Relaxed structures from a DFT study of AlMe2(OiPr) adsorbed on Ge(100)-(2×1), with one OH and one H on each dimer, and every OH on the same side of the row

They can include metastable forms and reference structures, such as a clean host or a free molecule. Learned potentials proposed many of the starting structures, and made any amorphous part.

A slab (AlC5Ge56H37O5), relaxed in r2SCAN+rVV10 with the first 32 atoms held:
104
Lattice="11.3135 0 0 0 11.3135 0 0 0 35" pbc="T T F"
H 3.679 0.85 5.012
H 9.329 0.845 5
H 4.81 1.982 5.005
H 10.466 1.981 5.005
H 0.845 3.673 5
H 6.507 3.678 5.011
H 1.98 4.81 5.005
H 7.639 4.811 5.005
H 3.673 6.502 5
H 9.335 6.507 5.012
H 4.809 7.638 5.005
H 10.467 7.639 5.005
H 0.85 9.335 5.012
H 6.502 9.33 5
H 1.982 10.467 5.005
H 7.637 10.466 5.005
Ge 2.828 0 5.94
Ge 8.485 0 5.94
Ge 0 2.828 5.94
Ge 5.657 2.828 5.94
Ge 2.828 5.657 5.94
Ge 8.485 5.657 5.94
Ge 0 8.485 5.94
Ge 5.657 8.485 5.94
Ge 1.414 1.414 7.354
Ge 7.071 1.414 7.354
Ge 4.243 4.243 7.354
Ge 9.899 4.243 7.354
Ge 1.414 7.071 7.354
Ge 7.071 7.071 7.354
Ge 4.243 9.899 7.354
Ge 9.899 9.899 7.354
Ge 11.287 0.018 8.762
Ge 8.499 2.796 8.758
Ge 2.812 2.85 8.76
Ge 0.033 5.64 8.758
Ge 5.633 5.676 8.759
Ge 2.838 8.462 8.76
Ge 8.467 8.509 8.76
Ge 5.681 11.307 8.764
Ge 4.255 1.436 10.104
Ge 7.053 4.221 10.084
Ge 9.924 7.089 10.083
Ge 1.401 9.892 10.096
Ge 4.231 7.065 10.245
Ge 7.085 9.916 10.247
Ge 9.883 1.398 10.255
Ge 1.422 4.242 10.252
Ge 8.529 5.614 11.387
Ge 2.851 11.294 11.426
Ge 5.648 2.85 11.519
Ge 11.296 8.506 11.507
Ge 11.312 2.812 11.678
Ge 2.83 5.655 11.727
Ge 5.651 8.502 11.661
Ge 8.478 0 11.755
Ge 1.493 1.321 12.936
Ge 7.163 6.978 12.854
Ge 9.832 4.291 12.983
Ge 1.345 7.146 13.019
Ge 4.179 9.97 12.994
Ge 6.979 1.487 13.062
Ge 4.297 4.199 13.105
Ge 9.979 9.86 13.115
Ge 6.282 5.177 14.22
Ge 9.017 7.857 14.164
Ge 5.098 0.515 14.29
Ge 3.308 2.27 14.261
Ge 7.992 3.342 14.285
Ge 10.817 6.123 14.259
Ge 2.348 8.985 14.269
Ge 0.62 10.807 14.298
H 7.869 10.933 15.164
H 5.395 0.122 15.741
H 8.37 3.053 15.743
H 11.123 5.749 15.714
H 2.776 8.619 15.697
O 6.203 6.046 15.827
O 0.448 0.154 15.938
H 9.242 0.431 15.917
O 2.76 2.683 15.917
O 8.302 8.078 15.881
H 7.561 7.457 16.042
C 8.353 11.143 16.127
H 2.089 2.047 16.205
H 11.311 10.771 16.49
H 5.877 5.501 16.551
H 7.657 0.466 16.683
H 0.617 7.919 16.686
O 10.532 9.36 17.071
Al 8.771 9.468 17.086
C 0.146 8.4 17.559
H 9.997 6.818 17.813
H 1.713 9.879 17.755
C 10.785 7.316 18.384
C 1.231 9.106 18.355
H 6.684 9.245 18.56
H 0.199 6.56 18.684
H 1.995 8.399 18.684
C 7.743 8.991 18.687
H 7.787 7.927 18.941
H 0.794 9.581 19.237
H 10.339 7.744 19.284
H 8.084 9.537 19.572

A slab (AlC5Ge56H37O5), relaxed in r2SCAN+rVV10 with the first 32 atoms held:
104
Lattice="11.3135 0 0 0 11.3135 0 0 0 35" pbc="T T F"
H 3.679 0.85 5.012
H 9.329 0.845 5
H 4.81 1.982 5.005
H 10.466 1.981 5.005
H 0.845 3.673 5
H 6.507 3.678 5.011
H 1.98 4.81 5.005
H 7.639 4.811 5.005
H 3.673 6.502 5
H 9.335 6.507 5.012
H 4.809 7.638 5.005
H 10.467 7.639 5.005
H 0.85 9.335 5.012
H 6.502 9.33 5
H 1.982 10.467 5.005
H 7.637 10.466 5.005
Ge 2.828 0 5.94
Ge 8.485 0 5.94
Ge 0 2.828 5.94
Ge 5.657 2.828 5.94
Ge 2.828 5.657 5.94
Ge 8.485 5.657 5.94
Ge 0 8.485 5.94
Ge 5.657 8.485 5.94
Ge 1.414 1.414 7.354
Ge 7.071 1.414 7.354
Ge 4.243 4.243 7.354
Ge 9.899 4.243 7.354
Ge 1.414 7.071 7.354
Ge 7.071 7.071 7.354
Ge 4.243 9.899 7.354
Ge 9.899 9.899 7.354
Ge 11.289 0.02 8.758
Ge 8.497 2.804 8.76
Ge 2.81 2.853 8.76
Ge 0.024 5.65 8.765
Ge 5.631 5.675 8.76
Ge 2.84 8.455 8.76
Ge 8.469 8.506 8.761
Ge 5.689 11.297 8.759
Ge 4.266 1.433 10.083
Ge 7.059 4.235 10.092
Ge 9.914 7.093 10.105
Ge 1.394 9.882 10.087
Ge 9.893 1.409 10.246
Ge 1.427 4.258 10.249
Ge 4.223 7.051 10.251
Ge 7.081 9.9 10.25
Ge 8.509 5.635 11.424
Ge 2.867 11.279 11.391
Ge 5.643 2.849 11.502
Ge 11.303 8.509 11.523
Ge 8.493 0 11.726
Ge 11.309 2.846 11.672
Ge 5.654 8.466 11.667
Ge 2.819 5.655 11.757
Ge 1.51 1.328 12.877
Ge 7.147 6.978 12.923
Ge 7.008 1.49 13.012
Ge 9.831 4.313 13.003
Ge 4.175 9.942 12.969
Ge 4.329 4.202 13.111
Ge 1.318 7.142 13.064
Ge 9.955 9.859 13.111
Ge 5.174 0.448 14.24
Ge 3.388 2.192 14.171
Ge 0.631 10.831 14.232
Ge 7.994 3.331 14.277
Ge 6.275 5.161 14.298
Ge 10.743 6.182 14.29
Ge 8.951 7.931 14.257
Ge 2.34 8.996 14.281
H 2.09 5.162 15.088
H 5.477 0.061 15.69
H 8.411 2.957 15.706
H 11.028 5.797 15.746
H 3.542 6.002 15.652
H 2.728 8.709 15.737
O 0.568 0.373 15.847
O 2.761 2.407 15.929
O 6.092 5.858 15.921
O 8.388 8.32 15.913
C 2.656 5.45 15.981
H 2.018 1.798 16.108
H 7.708 7.684 16.18
H 5.663 5.182 16.517
H 2.028 6.16 16.528
H 0.232 11.138 16.564
Al 3.117 3.88 17.081
H 6.55 1.811 17.15
O 4.873 3.898 17.271
H 4.997 1.288 17.823
H 7.497 4.105 17.799
C 5.907 1.855 18.034
C 5.576 3.3 18.359
H 1.02 3.334 18.471
C 2.094 3.391 18.681
C 6.824 4.111 18.66
H 6.429 1.371 18.863
H 6.567 5.147 18.884
H 2.386 2.42 19.096
H 4.927 3.317 19.248
H 7.358 3.694 19.516
H 2.21 4.123 19.486

A slab (AlC5Ge56H37O5), relaxed in r2SCAN+rVV10 with the first 32 atoms held:
104
Lattice="11.3135 0 0 0 11.3135 0 0 0 35" pbc="T T F"
H 3.679 0.85 5.012
H 9.329 0.845 5
H 4.81 1.982 5.005
H 10.466 1.981 5.005
H 0.845 3.673 5
H 6.507 3.678 5.011
H 1.98 4.81 5.005
H 7.639 4.811 5.005
H 3.673 6.502 5
H 9.335 6.507 5.012
H 4.809 7.638 5.005
H 10.467 7.639 5.005
H 0.85 9.335 5.012
H 6.502 9.33 5
H 1.982 10.467 5.005
H 7.637 10.466 5.005
Ge 2.828 0 5.94
Ge 8.485 0 5.94
Ge 0 2.828 5.94
Ge 5.657 2.828 5.94
Ge 2.828 5.657 5.94
Ge 8.485 5.657 5.94
Ge 0 8.485 5.94
Ge 5.657 8.485 5.94
Ge 1.414 1.414 7.354
Ge 7.071 1.414 7.354
Ge 4.243 4.243 7.354
Ge 9.899 4.243 7.354
Ge 1.414 7.071 7.354
Ge 7.071 7.071 7.354
Ge 4.243 9.899 7.354
Ge 9.899 9.899 7.354
Ge 11.288 0.021 8.758
Ge 8.496 2.805 8.759
Ge 2.809 2.854 8.76
Ge 0.023 5.651 8.765
Ge 5.63 5.675 8.761
Ge 2.84 8.455 8.759
Ge 8.468 8.506 8.761
Ge 5.689 11.297 8.758
Ge 4.265 1.432 10.082
Ge 7.058 4.235 10.093
Ge 9.911 7.093 10.106
Ge 1.392 9.882 10.085
Ge 9.891 1.41 10.246
Ge 1.425 4.259 10.249
Ge 4.221 7.052 10.251
Ge 7.079 9.9 10.251
Ge 8.506 5.635 11.426
Ge 2.866 11.278 11.389
Ge 5.641 2.849 11.501
Ge 11.301 8.51 11.521
Ge 8.49 0 11.725
Ge 11.306 2.848 11.67
Ge 5.652 8.466 11.668
Ge 2.817 5.656 11.756
Ge 1.507 1.327 12.871
Ge 7.143 6.977 12.928
Ge 7.004 1.49 13.012
Ge 9.828 4.313 13.004
Ge 4.172 9.943 12.969
Ge 4.326 4.201 13.108
Ge 1.315 7.144 13.062
Ge 9.952 9.86 13.109
Ge 5.17 0.45 14.242
Ge 3.382 2.193 14.167
Ge 0.627 10.834 14.228
Ge 7.991 3.329 14.278
Ge 6.271 5.156 14.301
Ge 10.74 6.183 14.29
Ge 8.949 7.932 14.257
Ge 2.336 8.999 14.28
H 2.088 5.174 15.046
H 3.545 6.002 15.615
H 5.473 0.062 15.691
H 8.404 2.952 15.709
H 11.027 5.799 15.746
H 2.724 8.713 15.736
O 0.562 0.38 15.84
O 2.739 2.414 15.919
C 2.65 5.463 15.94
O 6.084 5.846 15.926
O 8.391 8.328 15.913
H 1.996 1.803 16.095
H 7.713 7.691 16.186
H 5.646 5.172 16.519
H 2.025 6.183 16.477
H 0.222 11.149 16.559
Al 3.079 3.898 17.06
H 6.458 1.776 17.194
O 4.831 3.906 17.278
H 4.885 1.298 17.85
H 7.452 4.05 17.826
C 5.805 1.843 18.068
C 5.508 3.299 18.378
H 0.944 3.39 18.397
C 2.011 3.442 18.64
C 6.773 4.081 18.682
H 6.304 1.353 18.908
H 6.541 5.125 18.895
H 2.281 2.478 19.083
H 4.851 3.341 19.261
H 2.108 4.189 19.434
H 7.29 3.658 19.546

A slab (AlC5Ge56H37O5), relaxed in r2SCAN+rVV10 with the first 32 atoms held:
104
Lattice="11.3135 0 0 0 11.3135 0 0 0 35" pbc="T T F"
H 3.679 0.85 5.012
H 9.329 0.845 5
H 4.81 1.982 5.005
H 10.466 1.981 5.005
H 0.845 3.673 5
H 6.507 3.678 5.011
H 1.98 4.81 5.005
H 7.639 4.811 5.005
H 3.673 6.502 5
H 9.335 6.507 5.012
H 4.809 7.638 5.005
H 10.467 7.639 5.005
H 0.85 9.335 5.012
H 6.502 9.33 5
H 1.982 10.467 5.005
H 7.637 10.466 5.005
Ge 2.828 0 5.94
Ge 8.485 0 5.94
Ge 0 2.828 5.94
Ge 5.657 2.828 5.94
Ge 2.828 5.657 5.94
Ge 8.485 5.657 5.94
Ge 0 8.485 5.94
Ge 5.657 8.485 5.94
Ge 1.414 1.414 7.354
Ge 7.071 1.414 7.354
Ge 4.243 4.243 7.354
Ge 9.899 4.243 7.354
Ge 1.414 7.071 7.354
Ge 7.071 7.071 7.354
Ge 4.243 9.899 7.354
Ge 9.899 9.899 7.354
Ge 11.295 0.022 8.759
Ge 2.805 2.848 8.758
Ge 8.519 2.809 8.76
Ge 0.009 5.635 8.76
Ge 5.641 5.681 8.759
Ge 2.851 8.479 8.766
Ge 8.458 8.504 8.762
Ge 5.672 11.281 8.759
Ge 4.227 1.395 10.083
Ge 7.097 4.26 10.083
Ge 9.885 7.066 10.097
Ge 1.422 9.923 10.106
Ge 1.403 4.237 10.242
Ge 4.261 7.09 10.245
Ge 9.906 1.407 10.255
Ge 7.055 9.884 10.257
Ge 5.702 2.788 11.389
Ge 0.011 8.476 11.431
Ge 2.82 0.024 11.514
Ge 8.47 5.676 11.505
Ge 0.002 2.825 11.721
Ge 2.825 5.676 11.654
Ge 8.483 11.291 11.689
Ge 5.653 8.486 11.758
Ge 4.333 4.153 12.854
Ge 7.005 1.464 12.987
Ge 9.835 4.314 13.014
Ge 1.353 7.146 12.978
Ge 9.965 9.796 12.968
Ge 1.469 1.372 13.096
Ge 7.159 7.029 13.116
Ge 4.148 9.975 13.059
Ge 3.449 2.352 14.217
Ge 6.191 5.027 14.161
Ge 5.159 0.519 14.283
Ge 7.991 3.299 14.26
Ge 10.856 6.144 14.257
Ge 9.112 7.947 14.335
Ge 2.263 9.005 14.281
Ge 0.481 10.763 14.259
H 4.955 8.055 15.022
H 5.536 0.232 15.742
H 8.288 2.945 15.724
H 0.016 5.763 15.663
H 2.55 8.61 15.735
H 6.402 8.829 15.683
O 3.369 3.225 15.823
O 5.492 5.239 15.89
O 11.281 11.197 15.922
H 4.748 4.621 16.045
C 5.478 8.307 15.951
O 8.923 8.56 15.99
H 10.628 10.559 16.242
H 3.03 2.686 16.546
H 4.845 9.031 16.473
H 8.46 7.88 16.553
H 9.487 4.834 17.024
Al 5.814 6.705 17.048
O 7.56 6.63 17.291
H 10.174 6.311 17.719
C 9.546 5.442 17.928
H 3.632 6.085 18.256
C 8.163 5.895 18.354
H 7.552 5.003 18.562
C 4.666 6.26 18.576
H 10.025 4.85 18.71
H 4.985 5.362 19.114
H 4.623 7.069 19.312
H 8.807 7.651 19.417
C 8.216 6.752 19.609
H 7.213 7.056 19.91
H 8.674 6.207 20.438

A slab (AlC5Ge56H37O5), relaxed in r2SCAN+rVV10 with the first 32 atoms held:
104
Lattice="11.3135 0 0 0 11.3135 0 0 0 35" pbc="T T F"
H 3.679 0.85 5.012
H 9.329 0.845 5
H 4.81 1.982 5.005
H 10.466 1.981 5.005
H 0.845 3.673 5
H 6.507 3.678 5.011
H 1.98 4.81 5.005
H 7.639 4.811 5.005
H 3.673 6.502 5
H 9.335 6.507 5.012
H 4.809 7.638 5.005
H 10.467 7.639 5.005
H 0.85 9.335 5.012
H 6.502 9.33 5
H 1.982 10.467 5.005
H 7.637 10.466 5.005
Ge 2.828 0 5.94
Ge 8.485 0 5.94
Ge 0 2.828 5.94
Ge 5.657 2.828 5.94
Ge 2.828 5.657 5.94
Ge 8.485 5.657 5.94
Ge 0 8.485 5.94
Ge 5.657 8.485 5.94
Ge 1.414 1.414 7.354
Ge 7.071 1.414 7.354
Ge 4.243 4.243 7.354
Ge 9.899 4.243 7.354
Ge 1.414 7.071 7.354
Ge 7.071 7.071 7.354
Ge 4.243 9.899 7.354
Ge 9.899 9.899 7.354
Ge 11.295 0.02 8.76
Ge 2.807 2.849 8.76
Ge 8.51 2.803 8.758
Ge 0.017 5.639 8.761
Ge 5.634 5.68 8.758
Ge 2.848 8.468 8.762
Ge 8.464 8.506 8.761
Ge 5.677 11.293 8.761
Ge 4.238 1.41 10.093
Ge 7.074 4.243 10.078
Ge 9.901 7.077 10.096
Ge 1.415 9.904 10.097
Ge 1.408 4.24 10.246
Ge 4.242 7.072 10.249
Ge 9.903 1.41 10.253
Ge 7.072 9.9 10.251
Ge 5.666 2.826 11.441
Ge 8.487 5.648 11.449
Ge 2.829 -0.001 11.474
Ge 0.002 8.493 11.466
Ge 0.005 2.822 11.71
Ge 2.818 5.66 11.696
Ge 5.658 8.485 11.707
Ge 8.495 11.305 11.711
Ge 1.474 1.33 13.032
Ge 7.001 1.486 12.993
Ge 4.312 4.168 12.977
Ge 9.829 4.316 13.002
Ge 7.157 6.999 12.995
Ge 1.343 7.149 13.009
Ge 9.968 9.813 13.032
Ge 4.176 9.969 13.017
Ge 3.385 2.296 14.238
Ge 6.177 5.133 14.233
Ge 5.156 0.515 14.263
Ge 7.957 3.359 14.251
Ge 10.794 6.176 14.261
Ge 9.018 7.93 14.273
Ge 2.326 8.991 14.283
Ge 0.545 10.75 14.301
H 5.561 0.166 15.702
H 8.315 3.007 15.71
H 11.157 5.804 15.71
H 2.686 8.608 15.727
O 3.06 2.917 15.901
O 5.747 5.654 15.902
H 8.371 0.89 15.974
O 0.23 11.133 16.015
C 8.501 8.376 16.125
H 7.657 9.07 16.063
H 10.612 0.093 16.158
H 5.079 5.067 16.275
H 2.549 2.284 16.417
O 8.888 0.311 16.54
H 9.376 8.812 16.613
H 8.18 7.481 16.658
H 5.041 8.657 16.901
H 3.832 10.881 17.293
O 6.472 10.702 17.788
Al 8.161 10.676 17.776
C 5.243 8.641 17.975
H 6.139 8.04 18.142
C 4.153 10.879 18.338
H 4.406 8.145 18.471
C 5.422 10.058 18.494
H 4.325 0.598 18.648
H 10.341 9.938 18.842
H 3.345 10.461 18.94
C 9.303 9.996 19.178
H 9.001 9 19.509
H 5.683 10.016 19.562
H 9.283 10.645 20.058

The free adsorbate (AlC5H13O), relaxed in r2SCAN+rVV10:
20
AlC5H13O
Al -1.076 0.685 -0.523
C -1.646 2.106 -1.718
H -2.519 1.806 -2.306
H -0.862 2.405 -2.415
H -1.951 2.996 -1.159
C -2.244 -0.088 0.833
H -3.246 0.344 0.806
H -1.849 0.069 1.842
H -2.348 -1.17 0.713
C 0.854 -1.84 0.603
C 1.483 -0.729 -0.222
C 2.512 0.052 0.579
O 0.518 0.162 -0.732
H 1.612 -2.554 0.932
H 0.108 -2.382 0.018
H 0.365 -1.429 1.49
H 1.988 -1.182 -1.086
H 2.939 0.85 -0.029
H 2.04 0.501 1.457
H 3.32 -0.6 0.918
